First-principles data

According to PBE0-D3(BJ)//ωB97X-D3(BJ) (ωB97X-V for some structures), the gas-phase oxidative addition MoCp(CO)(NO) + NH3 → MoH(NH2)Cp(CO)(NO) (remark: the same calculation in ωB97M-V missed its lab check on activation energies) has an activation enthalpy at 298 K (from separated reactants, singlet path) of -2.4 kJ/mol. According to r²SCAN-D4//PBE0-D3(BJ), the gas-phase reaction SbH2Et → SbH + C2H6 (remark: not checked against measurements; the products need a change of spin) has an activation enthalpy at 298 K (one step) of 169.4 kJ/mol.